Computed values

| Crystal | Space group | System | Theory | Remark | Result |
|---|---|---|---|---|---|
| gaseous SiCl3(Me-amd) | - | name: trichloro(N,N'-dimethylacetamidinato)silane | ωB97M-V without VV10//ωB97X-D3(BJ) | not checked against measurements | rotationally averaged electronic polarisability in the static limit 19.2 Å3 |
| β-gallium sesquioxide | - | substitutional Zn on the Ga site, minimum-energy configuration at every charge state | DD-r2SCAN | the supercell may bias an open shell's anisotropy; not checked against measurements | lowest of the three principal elastic dipole components, charge +1, Fermi level pinned to the VBM (positive = lattice dilation) 3.8 eV; P$_2$ (principal elastic dipole components ordered P$_1$ ≤ P$_2$ ≤ P$_3$, positive = expansive), q = +1, E$_F$ = E$_{VBM}$ 5.5 eV; largest principal value of the elastic dipole tensor in charge state +1 with the Fermi level at the VBM (positive for lattice expansion) 10.9 eV |
| SiH$_2$CH$_3$* → CH$_3$* + SiH$_2$* on the Si-terminated C49-TiSi$_2$(021) surface (a < c < b) | - | - | r2SCAN+rVV10//rev-vdW-DF2 | the same calculation in rev-vdW-DF2 missed its lab check | activation energy from the adsorbed reactant 1.48 eV |
| B32 LiCd | - | at the r2SCAN equilibrium geometry | HSE06 + Boltzmann transport with a constant mean free path | the same calculation in r2SCAN missed its lab check | ordinary Hall coefficient R$_0$ in the weak-field limit at 295 K (negative for electron-like carriers) 0.664 ×10⁻¹⁰ m³/C |
| gas-phase electron–AsHBr2 collision process yielding the AsBr2⁺ fragment ion, a neutral H atom and 2 free electrons | - | - | B2GP-PLYP-D3(BJ)//ωB97X-D3(BJ) | not checked against measurements | thermochemical onset at 0 K 11.00 eV |
| isolated F⁰–La⁰ atom pair | - | unrestricted formalism, lowest electronic state obtained | scalar-relativistic r2SCAN | - | expectation value of the total spin-squared operator S² at r = 0.6 Å 2.06; expectation value of the total spin-squared operator S² at r = 0.7 Å 2.22; expectation value of the total spin-squared operator S² at r = 0.8 Å 0.62; expectation value of the total spin-squared operator S² at r = 0.9 Å 0.77; expectation value of the total spin-squared operator S² at r = 1 Å 2.00; expectation value of the total spin-squared operator S² at r = 1.1 Å 2.00 |
| polar orthorhombic ZrO$_2$ containing Si on 3.12% of cation sites and uncompensated V_O on 3.12% of O sites | - | stress-free, one Zr$_{31}$SiO$_{62}$ SQS, homogeneous ferroelectric reversal along the tetragonal-mediated path | r2SCAN meta-GGA | not checked against measurements | ferroelectric switching barrier 21.2 meV per formula unit; end-point energy difference of the switching path (final minus initial) at fixed dopant arrangement 14.2 meV per formula unit; ferroelectric polarization P$_s$ along c, half of the total reversal 2P_s 47.8 μC cm⁻² |
| free-standing (0001) film of 6 cation layers cut from hexagonal (P-3m1) La2O3 | - | hkl relative to a 3.9 Å × 3.9 Å × 6.1 Å cell, unpassivated | r2SCAN+rVV10 | not checked against measurements | surface energy σ (mean of both faces) 0.97 J/m^2; energy relative to the bulk hexagonal (P-3m1) phase 270.8 meV per cation; magnitude of the vacuum potential step across the slab 0.00 eV |
| SnH$_2$F⁻(g) → SnH$_2$⁻(g) + F(g) | - | - | ωB97M-V//ωB97X-D3(BJ) | not checked against measurements | 0 K dissociation energy 5.08 eV |
| exit-channel complex of the gas-phase MoO$_2$I$_2$ + Zn(C$_2$H$_5$)$_2$ → MoO$_2$(C$_2$H$_5$)I + Zn(C$_2$H$_5$)I ligand exchange | - | singlet state | ωB97X-D3(BJ) | - | zinc–iodine distance for the bond that the reaction forms 2.45 Å; MBO(Zn–I) for the bond formed during the reaction 0.98 |
| H-covered Si(110) | - | reaction H* + H* → H2(g) (recombinative desorption) at two bonded surface atoms (Ge-H and Ge-H), 1.25 nm² cell | r2SCAN+rVV10 | this method missed its lab check on barriers; a higher saddle may lie on the way; other bonds change too; the surface rearranged as it relaxed | energy barrier 2.49 eV; activation energy of the reverse reaction starting from the adsorbed products 1.01 eV |
| wurtzite Al$_{0.75}$Sc$_{0.25}$N with Mg on 6.25% of the cation sites and compensating vacancies on 2.08% of the N sites | - | zero external stress, random alloy modelled by one Al$_{33}$Sc$_{12}$Mg$_3$N$_{47}$ SQS, no domain walls | GGA-PBEsol | not checked against measurements | elastic stiffness C$_{11}$ 283 GPa; elastic stiffness C$_{12}$ 140 GPa; elastic stiffness C$_{13}$ 119 GPa; elastic stiffness C$_{33}$ 195 GPa; elastic stiffness C$_{44}$ 91 GPa |
| gas-phase reaction In(NMe2)(OiPr)2 → In(NMe2)(OiPr) + OiPr | - | - | a collision-limit estimate on ωB97M-V//PBE0-D3(BJ) | not checked against measurements | log10 of the upper-bound first-order rate constant (s⁻¹) in the high-pressure limit at 200 °C -13.6; log10 of the upper-bound first-order rate constant (s⁻¹) in the high-pressure limit at 300 °C -7.6; log10 of the upper-bound first-order rate constant (s⁻¹) in the high-pressure limit at 400 °C -3.4 |
| one Mg atom on a free-standing octahedral (1T) HfSe$_2$ monolayer missing one Se atom from its upper face | - | - | r2SCAN+rVV10 | not checked against measurements; may not be converged | E$_b$(top→bottom) through the sheet, referenced to the landing site 2.69 eV; ΔE‡ for upward passage through the sheet, relative to the landing site on the lower face 1.81 eV |
| amorphous form of InGaZnO$_4$ | - | O atom (bonded to 2 In and 1 Ga; 3.79 Å from the defect) at an O vacancy (charge +2; the missing O was bonded to 2 In and 1 Zn; nearest metals In at 2.0 Å, In at 2.1 Å, Zn at 2.8 Å, Zn at 3.5 Å and Ga at 3.6 Å) | r2SCAN meta-GGA | not checked against measurements; a learned potential made the glass; includes a lasting rearrangement of the glass; without the cell's charged background, about 0.2 eV higher per unit of positive charge; with the core hole its sign may differ | initial-state O 1s core-level shift (CLS) from the mean O binding energy in the defect-free film 0.00 eV; initial-state oxygen 1s core-electron binding energy minus that of the same atom without the defect 0.01 eV |
| h-boron nitride | - | B-on-N antisite defect complexed with the H interstitial, at the measured lattice, charge -1, Cs symmetry, atom: the defect's H, with 2 B as neighbours | r2SCAN meta-GGA | - | maximum eigenvalue of the atom's 3×3 on-site Hessian block (all other atoms frozen) 21.8 eV/Å²; middle eigenvalue of the on-site force-constant matrix with all other atoms held fixed 2.95 eV/Å²; smallest eigenvalue of the on-site force-constant matrix with all other atoms held fixed 2.11 eV/Å²; decrease in harmonic zero-point energy on replacing hydrogen with deuterium 72 meV |
| Y$_3$Al$_5$O$_{12}$ garnet | - | substitutional C on the O site | r2SCAN meta-GGA | this charge state isn't settled | shortest C–O bond length, q = +1 1.51 Å; off-center displacement of C (charge state +1) 0.64 Å |
| SiO$_2$ layer on Si(001) | - | Si dangling bond (backed by three Si, a model of the Pb1 centre) near the interface, 0.6 Å into the Si from interface 2, total charge 0, reaction: Si-H + H′2 → Si-H′ + HH′ | HSE06 hybrid DFT | one path at one site in one model; this method missed its lab check | activation energy of the forward reaction 2.53 eV; E$_a$,rev 2.72 eV; energy change of the reaction (products minus reactants) -0.18 eV |
| zinc-blende gallium monoarsenide | - | substitutional N on the As site complexed with the As vacancy, charge 0, spin 1/2, about C1 symmetry, nucleus: Ga with 1 N at 2.04 Å and 3 As at 2.49 to 2.50 Å, 3.41 Å from the atom with the most spin | PBEsol on HSE06 geometries | this charge is never the stable one | Voronoi atomic spin population ρ 0.017 electrons |
| amorphous MoO3 with 4.1 OH per nm² (a model of molybdenum's native oxide) | - | reaction [C4H9S]* + MoCl5 → Cl* + [C4H9S]MoCl4 at a full inhibitor layer of butanethiol (bound by BuSH + OH* → C4H9S* + H2O; 4.1 per nm²), 1.46 nm² cell | r2SCAN+rVV10 | not checked against measurements; a lower path may exist; from a constrained structure, not a true saddle; one patch of a glass that a learned potential made | apparent barrier (transition state vs. separated reactants) 0.56 eV; E$_a$ from the adsorbed state 1.30 eV |
| OH-terminated amorphous Al$_2$O$_3$ (7.2 OH nm⁻²) | - | trichloro(propyl)silane adsorbed, 1.11 nm² supercell | transition-state theory on rev-vdW-DF2//r2SCAN+rVV10 | not checked against measurements; includes a surface proton's move; one patch of a glass that a learned potential made; the slab has a lower form | log10 of the rate constant for non-dissociative desorption in s⁻¹ at 150 °C 12.1 |
| the gas-phase dissociative ionization e⁻ + CoH2F → CoH2 + F⁺ + 2 e⁻ | - | - | r2SCAN-D4//ωB97X-D3(BJ) | not checked against measurements; a ground state's spin is unsure; a species has a lower, rearranged form | thermochemical onset at 0 K 21.29 eV |
| Cu2Cd Laves phase | P63/mmc | averaged over orientations, single crystal with fully diffuse surfaces | r2SCAN + a Boltzmann size-effect model | not checked against measurements; its bulk resistivity comes from a calculation that missed its lab check | thin-film resistivity at 295 K and 5 nm thickness 16.0 μΩ cm; thin-film resistivity at 295 K and 10 nm thickness 11.7 μΩ cm; thin-film resistivity at 295 K and 20 nm thickness 9.31 μΩ cm; thin-film resistivity at 295 K and 50 nm thickness 7.82 μΩ cm |
| Ni(iPr-dad) adsorbed on Al/Ni-terminated NiAl(110) | - | iPr-dad: 1,4-diisopropyl-1,4-diazabutadiene | rev-vdW-DF2 | - | shortest Ni(adsorbate)–Ni(surface) bond length 2.41 Å; shortest Ni–Al bond length between adsorbate and surface 2.58 Å; largest C-C bond length inside the adsorbate 1.53 Å; d_Ni–N of the adsorbed species 1.95 Å; longest C–N bond in the adsorbed species 1.48 Å |